Computed values

r2SCAN with spin–orbit coupling run on IrTaSi (space group Pnma) (remark: The undoped crystal's own electrons and holes change the coefficient by 10 μV/K or more up to 10²¹ per cm³ at 300 K, up to 10²¹ at 600 K and up to 10²¹ at 900 K, and the second set's often at heavier doping and lower temperature too. Those values, of which some even have their sign reversed, hang on the overlap, and on giving electrons and holes the same relaxation time. HSE06 gives these bands no gap) finished: n_i(300 K) = 6.8e+20 cm⁻³, n_i(600 K) = 7.8e+20 cm⁻³, n_i(900 K) = 9.7e+20 cm⁻³
HSE06 with spin–orbit coupling run on Mg4Te3S (space group Pmn2_1), p-type carriers finished: maximum power factor per unit relaxation time (PF/τ) at room temperature = 7.9 ×10¹⁰ W/(m K² s), maximum power factor per unit relaxation time (PF/τ) at 600 K = 17 ×10¹⁰ W/(m K² s), maximum power factor per unit relaxation time (PF/τ) at 900 K = 22 ×10¹⁰ W/(m K² s)
r2SCAN with spin–orbit coupling run on Al14Ca11O32 (space group C2), conduction electrons finished: thermoelectric power at room temperature and a carrier density of 1e+18 cm⁻³ = -416 μV/K, thermoelectric power at room temperature and a carrier density of 1e+19 cm⁻³ = -224 μV/K, thermoelectric power at room temperature and a carrier density of 1e+20 cm⁻³ = -73 μV/K
r2SCAN and r2SCAN+rVV10 run on Cd3Mg2TeS4 (space group I-4m2) finished: refractive index for light polarized perpendicular to the c axis = 2.291, refractive index for light polarized along the c axis = 2.246
r2SCAN+U+rVV10 run on CrRbCl3 (space group P-1) finished: mass-specific isochoric heat capacity at 298 K = 0.485 kJ/(kg K)
r2SCAN+rVV10 and r2SCAN run on Bi2ZnBa2 (space group Ibam) finished: average electronic contribution to the dielectric constant = 12.06
r2SCAN+U run on ReFeBa2O6 (space group I4/mmm) finished: enthalpy of formation = -2.5 eV atom⁻¹
r²SCAN run on PdCaP2O7 (space group Imma), evaluated at temperature T = 600 K finished: lattice heat conductivity = 2.0 W/m-K, lattice thermal conductivity without isotope scattering = 2.0 W/m-K, κ_L at 100 nm grain size = 1.8 W/m-K, lattice thermal diffusivity = 0.72 mm²/s, volumetric heat capacity at constant volume = 2.85 MJ/(m³ K), specific-heat-weighted anharmonic phonon linewidth in percent of frequency = 3.5
r²SCAN run on cubic YOF (space group F-43m) finished: static dielectric constant κ = 13
r²SCAN run on ZnS2O7 (space group P-1) finished: root-mean-square displacement of oxygen atoms along a at 298 K = 0.122 Å, b-axis RMS displacement of O at 298 K = 0.123 Å, rms vibrational amplitude of oxygen in the c direction at 298 K = 0.120 Å
r²SCAN run on PbNa6O5 (space group I4mm) finished: Na root mean square displacement (1D RMSD) at 298 K = 0.111 Å, Pb root mean square displacement (1D RMSD) at 298 K = 0.072 Å, O root mean square displacement (1D RMSD) at 298 K = 0.101 Å
r2SCAN+rVV10 run on CrSeS (space group P6_3mc), evaluated at temperature T = 300 K finished: force from third-order IFCs as % of that from second-order IFCs at classical thermal displacements = 16, percentage contribution of four-phonon processes to the scattering of heat-carrying phonons = 4, coherence contribution to lattice thermal conductivity in percent = 0.00
r2SCAN+U run on Ni2CuTeO6 (space group P1) finished: average on-site IFC (Cu) = 155 N/m, average on-site IFC (Ni) = 207 N/m, average on-site IFC (Te) = 666 N/m, average on-site IFC (O) = 218 N/m
HSE06 with spin–orbit coupling run on BaP4Te2 (space group Pnma) finished: intrinsic a-axis thermopower at 900 K = 206 μV/K, intrinsic Seebeck coefficient along the b axis at 900 K = -563 μV/K, undoped c-axis Seebeck coefficient at 900 K = -240 μV/K
r²SCAN run on Bi2PtFeZr2 (space group I-42d), evaluated at temperature T = 300 K finished: lattice heat conductivity = 6.8 W/m-K, lattice thermal conductivity without isotope scattering = 6.8 W/m-K, κ_L at 100 nm grain size = 4.0 W/m-K, lattice thermal diffusivity = 3.7 mm²/s, volumetric heat capacity at constant volume = 1.85 MJ/(m³ K), specific-heat-weighted anharmonic phonon linewidth in percent of frequency = 0.67
r2SCAN with spin–orbit coupling run on β-HgS, conduction electrons (remark: The undoped crystal's own electrons and holes change the coefficient by 10 μV/K or more up to 10¹⁸ per cm³ at 300 K, up to 10¹⁹ at 600 K and up to 10¹⁹ at 900 K, and the second set's often at heavier doping and lower temperature too. Those values hang on the gap, and on giving electrons and holes the same relaxation time. r2SCAN usually makes a gap too narrow. HSE06 gives these bands a gap of 0.37 eV) finished: thermoelectric power at 900 K and a carrier density of 1e+18 cm⁻³ = -40 μV/K, thermoelectric power at 900 K and a carrier density of 1e+19 cm⁻³ = -63 μV/K